Calculated properties

formula & space group & system & theory & remark & result & observed \\
\hline
ordered In$_{0.5}$Al$_{0.5}$N & R3m & pressure: 1.5 GPa & GGA-PBEsol & - & a 3.290 Å; c-axis length 16.35 Å; mass density 5.518 g cm⁻³; mean nearest-neighbour distance 1.946 Å & - \\
tetradymite-type Sb$_{2}$SeTe$_{2}$ & R$\bar{3}$m & -1% (0001) biaxial strain & PBE+D3(BJ) & - & a 4.146 Å; c-axis length 29.62 Å; mass density 6.526 g cm⁻³; mean nearest-neighbour distance 2.978 Å; shortest bond length from Se to its first coordination sphere 2.985 Å; first-shell Se bond distance (max.) 2.985 Å & unstrained Sb2SeTe2 (tetradymite type, R-3m): a = 4.188, c = 29.937 Å \\
Li$_{3}$Fe$_{3}$NiO$_{8}$ & R$\bar{3}$m & - & r²SCAN & - & a 5.830 Å; c-axis length 14.38 Å; mass density 4.412 g cm⁻³; mean nearest-neighbour distance 1.976 Å & - \\
In$_{3}$Ga$_{2}$Al$_{2}$P$_{7}$ & R3m & - & DFT-LDA & - & a 3.955 Å; c-axis length 68.03 Å; mass density 4.079 g cm⁻³; mean nearest-neighbour distance 2.380 Å; shortest bond length from Al to its first coordination sphere 2.340 Å; first-shell Al bond distance (max.) 2.398 Å & - \\
Na2Be3S4 & P-6m2 & +1.2% biaxial strain in the (0001) plane & GGA-PBEsol & - & a 7.041 Å; c-axis length 4.250 Å; mass density 1.832 g cm⁻³; mean nearest-neighbour distance 2.225 Å; shortest bond length from S to its first coordination sphere 2.017 Å; first-shell S bond distance (max.) 2.053 Å & - \\
ordered Ga$_{0.2}$Al$_{0.8}$P & R3m & +3% (0001) biaxial strain & GGA-PBEsol & - & a 3.980 Å; c-axis length 46.59 Å; mass density 2.591 g cm⁻³; mean nearest-neighbour distance 2.370 Å; shortest bond length from Al to its first coordination sphere 2.367 Å; first-shell Al bond distance (max.) 2.413 Å & - \\
rock-salt lanthanum monosulfide & - & - & GGA-PBEsol & - & a 5.806 Å; mass density 5.803 g cm⁻³; mean nearest-neighbour distance 2.903 Å & a = 5.852 Å (fcc), density 5.75 g/cm³ (293 K) \\
Bi₂TiAlO₆ & Amm2 & +1% [010] uniaxial strain & GGA-PBEsol & - & a 7.700 Å; b-axis lattice constant 5.533 Å; c-axis length 5.583 Å; mass density 8.222 g cm⁻³; mean nearest-neighbour distance 1.957 Å; shortest bond length from O to its first coordination sphere 1.866 Å & - \\
selenium & P3$_{2}$21 & - & r2SCAN+D3(BJ) & doubtful & a 7.803 Å & - \\
ordered Ge$_{0.25}$Si$_{0.75}$ & P3m1 & - & GGA-PBEsol & - & a 3.861 Å; c-axis length 6.381 Å; mass density 3.162 g cm⁻³; mean nearest-neighbour distance 2.366 Å & - \\
Sr$_{2}$Tl$_{2}$NP & Pmmm & pressure: 0.5 GPa & r²SCAN & - & a 4.531 Å; b-axis lattice constant 4.968 Å; c-axis length 7.385 Å; mass density 6.283 g cm⁻³; mean nearest-neighbour distance 2.581 Å; shortest bond length from Sr to its first coordination sphere 2.995 Å & - \\
tetragonal RuHfSr$_{2}$O$_{6}$ & P4/mmm, No. 123 & - & GGA-PBE & - & a 5.722 Å; c-axis length 4.057 Å; mass density 6.886 g cm⁻³; mean nearest-neighbour distance 2.176 Å & - \\